Simulation summary

An O atom (bonded to 2 In, 1 Ga and 1 Zn; 3.27 Å from the defect) at an O vacancy holding one H (charge +1; as H on metal; the missing O was bonded to 1 Ga and 3 Zn; nearest metals Zn at 1.8 Å, Zn at 1.9 Å, Zn at 2.6 Å, Ga at 3.0 Å and In at 3.4 Å) in am-InGaZnO₄ was studied in r²SCAN (remark: such values missed their lab check; a learned potential made the glass), where its oxygen-17 quadrupolar coupling C_Q equals 2.83 MHz and its EFG asymmetry parameter η equals 0.37.
HfCp2Cl2 adsorbed on amorphous SiO2 with 4.1 F per nm² (associative (non-dissociative) adsorption at 0.69 nm⁻²) was studied in r²SCAN+rVV10 (remark: one small patch, and a learned potential made the glass; the surface is metastable, as it has a lower form), where its adsorbate charge state from Bader charge analysis (net charge, electron gain negative) equals 0.04 e and its ΔE_vac on adsorption equals -0.38 eV.
Within optB88-vdW//rev-vdW-DF2, c-[C(CH)CCCCHCH]* + O* → c-[C(C)CCCCHCH]* + OH* on Ru(10-15) (remark: the same calculation in rev-vdW-DF2 missed its lab check) is found to have an activation barrier with respect to the separately adsorbed reactants of 1.63 eV.